Calculated properties

crystal	symmetry	system	theory	result
Ga2AlAs3	P31m	(10-10) surface, 18.0 Å film	r²SCAN	VBM depth below vacuum 5.25 eV
Li2ZnSiS4	I-4	-	PET-OMat-S (machine-learned potential)	formation enthalpy -1.03 eV per atom